DFT results

Q: What does r²SCAN give for S added to a regular C-C bond near the SiO2/4H-SiC polar-face interface (model 4) (interface 1 (SiO2 on the silicon face, (0001), of 4H-SiC), 1.1 Å into the 4H-SiC) (remark: one site in one model; one charge is only metastable; the defect moves or rebonds away from this site; the same calculation in HSE06 missed its lab check)?
A: The Fermi level above the 4H-SiC VBM at which charge states +2 and +1 have equal formation energy is -0.24 eV, the Fermi level above the 4H-SiC VBM at which charge states +2 and 0 have equal formation energy is -0.26 eV, the Fermi level above the 4H-SiC VBM at which charge states +1 and 0 have equal formation energy is -0.28 eV, the Fermi level above the 4H-SiC VBM at which charge states 0 and -1 have equal formation energy is 3.83 eV and the Fermi level above the 4H-SiC VBM at which charge states 0 and -2 have equal formation energy is 3.46 eV.